First-principles data

Calculations on nitrogen substituting for oxygen in amorphous indium gallium zinc oxide (In:Ga:Zn = 2:1:1) (at an O site originally bonded to In at 2.10 Å, In at 2.17 Å, In at 2.19 Å, In at 2.38 Å, Fermi level at the conduction band minimum, against ½N2 and ½O2) with DFT-r2SCAN (remark: a learned potential made the glass; not checked against measurements, and a related check on crystals missed; one site in one model) yield a formation energy in charge state -1 of 3.81 eV.

Calculations on AlBr2 adsorbed on Al-terminated γ-TiAl(110) with r2SCAN+rVV10//rev-vdW-DF2 (remark: the same calculation in rev-vdW-DF2 missed its lab check; the slab's lower magnetic state isn't used) yield an energy of formation from Al(s), HBr(g) and H2(g) of -3.83 eV.